crystal  case  theory  remark  result
InGaZnO$_4$ with an amorphous structure  O atom (bonded to 2 In and 2 Zn; 2.78 Å from the defect) at an O vacancy holding one H (charge -1; as H on metal; the missing O was bonded to 1 In and 2 Ga; nearest metals Ga at 1.5 Å, Zn at 1.6 Å, Zn at 2.3 Å, Ga at 2.5 Å and Ga at 3.0 Å)  LAK on r2SCAN geometries  such values missed their lab check; a learned potential made the glass; metals trap two of the electrons, and in HSE06 such forms are almost never as stable as charge +1  quadrupole coupling C_Q of ¹⁷O 2.07 MHz
Ga$_2$O$_3$ with an amorphous structure  O atom (bonded to 3 Ga; 3.14 Å from the defect) at interstitial H (charge +1; as a hydroxyl; nearest metals Ga at 2.4 Å, Ga at 2.5 Å, Ga at 2.6 Å, Ga at 2.7 Å and Ga at 3.2 Å)  HSE06 on r2SCAN geometries  such values missed their lab check; a learned potential made the glass  quadrupole coupling C_Q of ¹⁷O 6.35 MHz
amorphous InGaZnO_x (In/Ga/Zn molar ratio 5/1/3)  O atom (bonded to 3 In and 1 Zn; 3.43 Å from the defect) at an O vacancy (charge 0; the missing O was bonded to 3 In; nearest metals In at 2.0 Å, Zn at 2.2 Å, In at 2.4 Å, In at 2.5 Å and In at 2.9 Å)  DFT (r2SCAN)  such values missed their lab check; a learned potential made the glass; the structure isn't a minimum in HSE06; it may ionize in a larger cell  quadrupole coupling C_Q of ¹⁷O 1.34 MHz; field-gradient asymmetry η 0.86
amorphous InGaZnO_x (In/Ga/Zn molar ratio 2/2/1)  O atom (bonded to 2 In, 1 Ga and 1 Zn at 1.91 to 2.37 Å), defect-free, melt-quenched sample 2  r2SCAN with semicore states  such values missed their lab check; a learned potential made the glass  quadrupole coupling C_Q of ¹⁷O 2.69 MHz
amorphous gallium zinc oxide with an atomic Ga:Zn ratio of 5:1  O atom (bonded to 3 Ga; 3.54 Å from the defect) at interstitial H (charge -1; as a hydroxyl; nearest metals Zn at 2.4 Å, Ga at 2.4 Å, Ga at 2.9 Å, Ga at 3.1 Å and Ga at 3.6 Å)  LAK on r2SCAN geometries  such values missed their lab check; a learned potential made the glass; metals trap two of the electrons, and in HSE06 such forms are almost never as stable as charge +1; includes a lasting rearrangement of the glass  quadrupole coupling C_Q of ¹⁷O 5.49 MHz
amorphous InGaZnO_x (In/Ga/Zn molar ratio 3/1/2)  O atom (bonded to 2 In and 1 Ga; 3.01 Å from the defect) at an O vacancy (charge +2; the missing O was bonded to 3 In; nearest metals In at 2.1 Å, In at 2.2 Å, In at 2.6 Å, In at 2.7 Å and Zn at 3.6 Å)  HSE06 on r2SCAN geometries  such values missed their lab check; a learned potential made the glass; the sign means little, as η is near 1  quadrupole coupling C_Q of ¹⁷O 5.88 MHz
amorphous indium zinc oxide with an atomic In:Zn ratio of 2:1  O atom (bonded to 3 In and 1 Zn; 2.65 Å from the defect) at interstitial H (charge -1; as a hydroxyl; nearest metals Zn at 2.6 Å, In at 2.7 Å, In at 2.8 Å, Zn at 2.9 Å and In at 3.1 Å)  HSE06 on r2SCAN geometries  such values missed their lab check; a learned potential made the glass; it may ionize in a larger cell; metals trap two of the electrons, and in HSE06 such forms are almost never as stable as charge +1  quadrupole coupling C_Q of ¹⁷O 3.79 MHz
amorphous gallium zinc oxide with an atomic Ga:Zn ratio of 1:1  O atom (bonded to 1 Ga and 3 Zn at 1.83 to 2.07 Å), defect-free, melt-quenched sample 1  r2SCAN with semicore states  such values missed their lab check; a learned potential made the glass  quadrupole coupling C_Q of ¹⁷O 2.76 MHz
amorphous In-Ga-Zn oxide (In:Ga:Zn = 2:1:2)  O atom (bonded to 2 Ga and 2 Zn; 2.64 Å from the defect) at an O vacancy holding one H (charge +1; as H on metal; the missing O was bonded to 1 In and 2 Ga; nearest metals Ga at 2.1 Å, Ga at 2.4 Å, In at 2.7 Å, Zn at 3.2 Å and Zn at 3.2 Å)  LAK on r2SCAN geometries  such values missed their lab check; a learned potential made the glass  quadrupole coupling C_Q of ¹⁷O 2.63 MHz
amorphous indium gallium oxide with an atomic In:Ga ratio of 1:1  O atom (bonded to 3 In and 1 Ga; 2.69 Å from the defect) at an O vacancy holding two H (charge +2; as one H on metal and a hydroxyl; the missing O was bonded to 1 In and 2 Ga; nearest metals Ga at 1.6 Å, In at 2.1 Å, Ga at 2.7 Å, Ga at 3.0 Å and In at 3.2 Å)  HSE06 on r2SCAN geometries  such values missed their lab check; a learned potential made the glass; the sign means little, as η is near 1  quadrupole coupling C_Q of ¹⁷O 2.42 MHz
amorphous InGaZnO_x (In/Ga/Zn molar ratio 1/3/2)  O atom (bonded to 2 Ga and 1 Zn; 2.56 Å from the defect) at an O vacancy holding two H (charge +2; as one H on metal and a hydroxyl; the missing O was bonded to 2 In, 1 Ga and 1 Zn; nearest metals Ga at 1.7 Å, In at 2.2 Å, Zn at 2.6 Å, In at 2.7 Å and Ga at 3.7 Å)  DFT (r2SCAN)  such values missed their lab check; a learned potential made the glass  quadrupole coupling C_Q of ¹⁷O 4.47 MHz; field-gradient asymmetry η 0.31
amorphous In2O3  O atom (bonded to 4 In; 3.92 Å from the defect) at interstitial H (charge -1; as H on metal; nearest metals In at 1.8 Å, In at 2.0 Å, In at 2.2 Å, In at 3.0 Å and In at 3.4 Å)  HSE06 on r2SCAN geometries  such values missed their lab check; a learned potential made the glass; usually not the lowest form at this charge; includes a lasting rearrangement of the glass  quadrupole coupling C_Q of ¹⁷O -3.02 MHz